First-principles data

Formula; Space group; System; experimental value; Theory; Remark; Result
Ga2SSe2; Immm; -; -; WC; -; average volume per atom 21 A^3/atom
tetragonal calcium titanium oxide; -; -; CaTiO3 (orthorhombic perovskite, Pnma): smallest direct gap = 3.5 eV (Gamma-Gamma, approximate); PBEsol+U; -; calculated direct band gap 2.869 eV
CdSnS; P3m1; -1.2% biaxial strain in the (0001) plane; -; mTASK; -; "density of states within about 0.2 eV of the Fermi energy 0.281 states/eV per atom; average band velocity magnitude at EF 8.252 10⁵ m/s"
lanthanum yttrium oxide; P-6m2; -1.6% biaxial strain in the (0001) plane; -; MACE-MPA-0+D3(BJ) (machine-learned potential); -; "ΔE vs. the undeformed cell 7.206 meV/atom; mean in-plane stress σ∥ (positive = tensile) -3.564 GPa"
ZrMo6P4; P-6m2; -; -; WC; -; density of states within about 0.4 eV of the Fermi energy 0.715 states/eV per atom
CdMg3S3Te; R3m; -; -; HSEsol; -; calculated direct band gap 2.454 eV
Fe2ZnSi; P4/mmm; +3% uniaxial strain along [001]; -; PBEsol+SOC; -; total magnetic moment per atom 0.3 Bohr magnetons per atom
CdI3; C2; -; -; LDA; doubtful: it relaxed to a cell whose proportions differ from the given one's by over 8%; me* 3.86 m₀
HfCrPt6; P4/mmm; -; -; PBEsol; -; formation energy -0.7 eV atom⁻¹
MgMnCu4Zn2; P4/mmm; +1.5% biaxial strain in the (100) plane; -; r2SCAN; -; average volume per atom 13 A^3/atom
InSbSe2; R-3m; -; -; LDA; -; calculated band gap 0.0 eV
BaCaBi; P4/nmm; -; -; PET-MAD-S 1.6 (machine-learned potential); -; K0 26 GPa